formula & symmetry & case & theory & remark & result \\
\hline
amorphous In-Ga-Zn oxide (In:Ga:Zn = 5:1:6) & - & O atom (bonded to 2 In and 1 Ga; 3.64 Å from the defect) at interstitial H (charge -1; as a hydroxyl; nearest metals Zn at 2.5 Å, In at 2.6 Å, In at 2.6 Å, Ga at 2.7 Å and Zn at 2.9 Å) & HSE06 on r2SCAN geometries & such values missed their lab check; a learned potential made the glass; it may ionize in a larger cell; metals trap two of the electrons, and in HSE06 such forms are almost never as stable as charge +1 & ¹⁷O NMR quadrupolar coupling parameter C_Q 4.95 MHz \\
amorphous TiO2 & - & reaction Ti-O + H2O → Ti-OH + H-O of one molecule with one Ti-O bond, at one 1.82 Å bond picked for a low product, with the attacked Ti bonded to 5 O, and the leaving O to 2 Ti at an angle of 146° to the bond & transition-state theory on r2SCAN+rVV10 & not checked against measurements; a learned potential made the glass; other bonds change too; the attacked bond doesn't fully break; no tunnelling or back reaction & common logarithm of the preexponential factor A in s⁻¹ (T = 25 °C, zero-point contribution included) 13.7; common logarithm of the preexponential factor A in s⁻¹ (T = 400 °C, zero-point contribution included) 13.3; common logarithm of the preexponential factor A in s⁻¹ (T = 900 °C, zero-point contribution included) 13.1 \\
2-atom W cluster supported on α-cristobalite SiO₂(101) with a single-silanol density of 4.9 nm⁻² & - & lowest form found, unreacted with the surface & HSE06+D3(BJ)//r2SCAN+rVV10 & the same calculation in r2SCAN+rVV10 missed its lab check; rests on an intact structure that is metastable against reacting with the surface & average adatom–adatom binding energy per atom of the cluster, isolated-adatom reference (positive = attractive) 2.02 eV; detachment energy of one atom to an isolated adatom 4.03 eV; per-atom atomisation energy of the adsorbed cluster into gas-phase atoms, leaving the clean slab 2.41 eV \\
a free-standing (001) film of 4 cation layers cut from polar orthorhombic (Pca21) HfO2 & - & polar axis c, in-plane lattice relaxed, with areas as cut, bare, faces named by its polarization as cut & r2SCAN+rVV10 & this method missed its lab check; the film left that phase as it relaxed, and what it became depends on the search & Δd_1,2/d_bulk (cation layers counted from the positive-polarization face) -1.2 %; Δd_2,3/d_bulk (cation layers counted from the positive-polarization face) 12.7 %; Δd_3,4/d_bulk (cation layers counted from the positive-polarization face) -1.2 % \\
amorphous Si₃N₄ with NH₂ and NH surface densities of 4.3 and 4.3 nm⁻² & - & etch step (*N)2SiF2 + HF(g) + NH3(g) → (*N)SiF3 + *NH + NH3(g) (HF breaking the Si-N back bond, with NH3 as the proton's relay; once the site has reacted with 1 HF), at the Si that starts bonded to F at 1.59, F at 1.61, N at 1.73 and N at 1.75 Å, whose 1.75 Å bond breaks, 1.16 nm² cell & transition-state theory on HSE06-D3(BJ)//r2SCAN+rVV10 & r2SCAN+rVV10 missed its lab check on barriers; a lower path may exist; its edge-sharing tetrahedra may be unusually reactive; one patch of a glass that a learned potential made; one site of one small amorphous model; the surface is metastable, as it has a lower form & log₁₀ of the surface reaction rate constant k (s⁻¹) from the adsorbed state at 25 °C -14.8; log₁₀ of the surface reaction rate constant k (s⁻¹) from the adsorbed state at 250 °C -3.9; log₁₀ of the surface reaction rate constant k (s⁻¹) from the adsorbed state at 600 °C 1.8 \\
C at the asymmetric 61.9° grain boundary (1 -5 5)/(-7 -1 1) (Σ17) in bcc Mo & - & lowest arrangement found, 1.41 solute atoms per nm² & RPBE & not checked against measurements & mean E_seg per solute from the lowest-energy site in bulk Mo, negative if bound -2.21 eV \\
elementary step RhCl(CO)₂* + O* ⟶ RhCl(CO)* + CO₂* on O-precovered Rh(111) at 6.0 O per nm² & - & 1.01 nm² cell & harmonic transition-state theory on r2SCAN+rVV10//rev-vdW-DF2 & the same calculation in rev-vdW-DF2 missed its lab check on clean surfaces' barriers; the layer rearranges into a higher form than its reference, and a lower one may exist; the barrier may be too low, as DFT didn't follow the whole path; the slab's lower magnetic state isn't used; may be too fast, as any rise to the separated fragments isn't counted & log10(kf/s⁻¹) at 200 °C, per site at unit coverages -1.2; log10(kf/s⁻¹) at 300 °C, per site at unit coverages 1.3; log10(kf/s⁻¹) at 400 °C, per site at unit coverages 3.0 \\
a Ga dangling bond (backed by three N) near the interface of Si3N4 on the polar faces of GaN & - & 0.6 Å into the GaN from interface 1, the Ga face, (0001), of GaN against Si3N4, total charge 0, reaction: Ga-H + H′2 → Ga-H′ + HH′ & HISS & one path at one site in one model; not checked against measurements & Ea (forward) 1.15 eV; reverse barrier 1.15 eV; reaction energy, ΔE 0.00 eV \\
amorphous In-Ga-Zn-O (In:Ga:Zn = 3:1:2) & - & In atom (bonded to 5 O; to 6 O without the defect; 2.54 Å from the defect) at interstitial H (charge +1; as a hydroxyl; nearest metals Zn at 2.5 Å, In at 2.5 Å, Zn at 2.7 Å, In at 2.8 Å and Ga at 3.5 Å) & DFT-r2SCAN & not checked against measurements; a learned potential made the glass; includes a lasting rearrangement of the glass; without the cell's charged background, about 0.2 eV higher per unit of positive charge; with the core hole its sign may differ & In 1s binding energy shift in the initial-state approximation, relative to the In mean in the pristine film -0.06 eV; initial-state In 1s core-level binding energy shift relative to the same atom in the defect-free structure 0.33 eV \\
bare (110) face of tungsten & - & reaction [C4H7O]* + Mo(NtBu)2(NMe2)2 → NMe2* + [C4H7O]Mo(NtBu)2(NMe2)* (Mo(NtBu)2(NMe2)2 = bis(tert-butylimido)bis(dimethylamido)molybdenum) at a full inhibitor layer of butanal (bound by butanal → C4H7O* + ½ H2; 4.0 per nm²), 1.48 nm² cell & r2SCAN+rVV10 & - & length of the reacting Mo–O bond in the transition-state structure 2.12 Å; length of the reacting Mo–N bond in the transition-state structure 2.55 Å; length of the reacting N–W bond in the transition-state structure 2.18 Å; length of the reacting O–W bond in the transition-state structure 2.57 Å \\
amorphous phase of InGaZnO₄ (3 K/ps quench) & - & Ga atom (bonded to 4 O; 2.10 Å from the defect) at an O vacancy holding one H (charge +1; as H on metal; the missing O was bonded to 1 In, 1 Ga and 1 Zn; nearest metals In at 1.7 Å, Ga at 2.1 Å, Zn at 2.2 Å, Zn at 2.8 Å and Ga at 3.0 Å) & DFT-r2SCAN & such values missed their lab check; a learned potential made the glass & quadrupole interaction constant C_Q of the ⁷¹Ga nucleus -16.4 MHz; electric-field-gradient (EFG) asymmetry η 0.19 \\
hydroxylated m-ZrO₂(-111) surface (4.5 bridging OH/nm²) & - & reaction MoCl5 → MoCl4* + Cl* at a full inhibitor layer of butanethiol (bound by BuSH + OH* → C4H9S* + H2O; 3.0 per nm²), less one molecule per cell,, 1.33 nm² cell, gas at 10 Pa & transition-state theory on r2SCAN+rVV10 & not checked against measurements; from a constrained structure, not a true saddle; the product can fall back, so it assumes a further step that takes 1 s; the true top may be higher; with estimated vibrations & log10 of the net turnover frequency in s⁻¹ at 250 °C, neglecting competing reactions -0.9; log10 of the net turnover frequency in s⁻¹ at 400 °C, neglecting competing reactions -0.7; log10 of the net turnover frequency in s⁻¹ at 550 °C, neglecting competing reactions -1.2 \\
ScF3(100) at its fivefold site & - & ligand transfer F* + HCl → Cl* + HF, which hands Cl to a top Sc atom (originally bonded to 5 F), 1.62 nm² cell & rev-vdW-DF2//r2SCAN+rVV10 & not checked against measurements & reaction energy at infinite separation of both reactants and products 0.13 eV; reaction energy from the separated reactants to the adsorbed products, before desorption -0.34 eV; desorption energy (E_des) of the gas-phase product 0.47 eV \\
Ruddlesden-Popper Sr5Ti4O13 & - & (001) film at +3% biaxial strain, space group Cmc21 & HSE06 on r2SCAN+rVV10 geometries & not checked against measurements & calculated VBM–CBM gap 3.8 eV \\
rock-salt magnesium monoxide & - & Mg monovacancy (VMg), charge +2, spin 2, about D4h symmetry, nucleus: O with 6 Mg at 2.08 to 2.14 Å, 2.94 Å from the atom with the most spin, mean of 8 alike & DFT-HSE06 & HSE06, which gave the structure, may spread the hole too far & smallest-magnitude principal value of the ¹⁷O hyperfine tensor 0.82 MHz; ¹⁷O principal hyperfine coupling constant (middle by magnitude) 0.84 MHz; principal component of A(¹⁷O) with the largest absolute value -3.23 MHz; core contribution to the ¹⁷O Fermi contact term 1.08 MHz \\
Ir(111) with one fcc-bound O atom per four top-layer Ir atoms (2×2 periodicity) & - & surface O atom (bonded to H and 2 Ir; donating an H bond to Br; 0.4 Å above the adsorbate-free surface's top heavy atom) beside reacted HBr (split into Br (on Ir) and H (on O)), coverage 0.98 per nm² & r2SCAN ΔSCF on r2SCAN+rVV10 geometries & other products may be lower & binding energy of the O 1s photoemission line (zero at the Fermi level, calibrated using one measured line) 530.46 eV \\
substitutional N impurity at a lattice site 4.6 Å beneath the (10-10) surface of Ru & - & N relaxes off the site & RPBE on rescaled rev-vdW-DF2 geometries & the same calculation in rev-vdW-DF2 missed its lab check on pure metals & formation energy of substitutional N at the Ru site relative to NH₃(g) − 3/2 H₂(g) and Ru(s) 4.31 eV \\
Si(100)-(2×1), with one F on each dimer atom & - & Cl atom (bonded to Si of the surface) of reacted SiHCl3 (split into Cl2FHSi (with F from the slab, with no bond to the surface) and Cl (on Si)), coverage 0.85 per nm² & HSE06 ΔSCF on r2SCAN+rVV10 geometries & its lab check passed, but had no case like this; other products may be lower & Cl 2p3/2 core-level binding energy (CLBE, from the surface's pre-adsorption vacuum level, aligned to one measured peak) 205.11 eV \\
the gas-phase ion-pair formation e⁻ + TaClBr2 → TaClBr⁺ + Br⁻ + e⁻ & - & - & B2GP-PLYP-D3(BJ)//ωB97X-D3(BJ) & not checked against measurements; a ground state's spin is unsure & thermochemical threshold at 0 K 8.50 eV \\
gas-phase conversion of MoO₂I₂ to MoO₂(HCOO)I via protonolysis by HCOOH with release of HI & - & - & ωB97X-D3(BJ) & - & molar reaction entropy ΔrS at T = 298 K and p = 1 bar -21.5 J/(mol K); ΔZPE_rxn -13.3 kJ mol⁻¹ \\
aluminium antimonide & #216 & intrinsic stacking fault on (111), under 3% compressive strain along the plane's normal, counting the work against that constant stress & LDA on r2SCAN geometries & - & −eΔφ across the fault, going toward the cation face (φ = electrostatic potential) 0.010 eV \\
the gas-phase ligand exchange Si(CH3)3(N(CH3)2) + Si2H6 → SiH(CH3)2(N(CH3)2) + CH3SiH2SiH3 & - & - & ωB97X-D3(BJ) & - & ΔS‡ (298 K, 1 bar, singlet path, vs. separated reactants) -191.2 J/(mol K); ZPE(TS) − ΣZPE(isolated reactants) for the singlet path 11.1 kJ mol⁻¹ \\
dissociation of adsorbed Ru(OH) into adsorbed RuO and adsorbed H on the Ru/Si-terminated (110) surface of CsCl-type RuSi & - & - & harmonic transition-state theory on rev-vdW-DF2 & this method missed its lab check on barriers & lg(k_fwd/s⁻¹) at 200 °C -1.3; lg(k_fwd/s⁻¹) at 300 °C 1.0; lg(k_fwd/s⁻¹) at 400 °C 2.7; 300 °C reverse rate constant per site at unit coverages, log10(k/s⁻¹) 5.3 \\
amorphous Ta₂O₅ with 4.7 OH/nm² & - & tetrakis(dimethylamido)hafnium adsorbed on a full inhibitor layer of bis(dimethylamino)dimethylsilane (bound by SiMe2(NMe2)2 + H* → SiC4H12N* + C2H7N; 3.1 per nm²), less one molecule per cell,, 1.27 nm² cell & transition-state theory on optB88-vdW//r2SCAN+rVV10 & not checked against measurements; one patch of a glass that a learned potential made; the slab has a lower form; with estimated vibrations & Arrhenius parameter Ea of molecular desorption at 250 °C 1.00 eV; log10 of the molecular desorption rate constant in s⁻¹ at 150 °C 7.1; log10 of the molecular desorption rate constant in s⁻¹ at 250 °C 9.4; log10 of the molecular desorption rate constant in s⁻¹ at 350 °C 11.0 \\